Computed values

* NbN in Fm-3m: hybrid DFT (HSE06) calculated band gap 0.00 eV; vs expt.: band gap 0 eV (δ, cubic, a metal, no gap)
* GeSiO4 in Cmmm, +2.4% uniaxial strain along [001]: SCAN calculated minimum direct band gap 3.457 eV
* Cd6SSe3Te2 in P3m1: DFT-PBEsol volume 23.3 Å³/atom
* AlMoCo6 in P-6m2: SevenNet-l3i5 (machine-learned potential) volume 11.4 Å³/atom
* Hf2PbBaO6 in P4/mmm: DFT-PBE electron effective mass m* 0.63 m₀
* LuYO3 in P2_1/m: DFT-PBEsol static dielectric constant 18.8
* KMnI3 in P63/mmc: TPSS (remark: doubtful) electron effective mass m* 1.42 m₀
* Ir2MoZrSi2 in Pmc2_1, under an applied pressure of 8 GPa: DFT (r2SCAN) cell length a 3.811 Å, cell parameter along the b axis 7.215 Å, unit-cell edge length c 6.373 Å, volumetric mass density 11.90 g/cm3, mean NN distance 2.461 Å, minimum first-shell distance around Zr 2.699 Å